formula & case & functional & remark & log10(equilibrium coverage) of the molecularly adsorbed species at 250 °C, as a fraction of sites and with reactions neglected \\
\hline
clean Ru(0001) surface & tetrakis(dimethylamido)hafnium adsorbed on a full inhibitor layer of acetic acid (bound by AcOH → C2H3O2* + ½ H2; 7.6 per nm²), less one molecule per cell,, 10 Pa gas pressure, 1.57 nm² cell & transition-state theory on r2SCAN+rVV10 & not checked against measurements; with estimated vibrations & -10.2 \\